Computed values

HSE06 hybrid DFT predicts that Ir2MgS4 (Fd-3m) (temperature: 800) has a lattice thermal conductivity along c at 800 K by the Boltzmann equation in HSE06 of 10.66 W/(m K).